Computed values

When the reaction Ir(EtCp)(CO)2* + O* → Ir(CO)2* + cyclo[C(CH2CH3)(O)CHCHCHCH]* on Ir(111) is calculated with r2SCAN+rVV10//rev-vdW-DF2 (remark: the same calculation in rev-vdW-DF2 missed its lab check; the saddle is only one stage's, and another may be higher; a lower path, on which other bonds change too, may exist; a much lower path may exist; DFT didn't follow the whole path), the barrier height from the separately adsorbed reactants is 1.51 eV.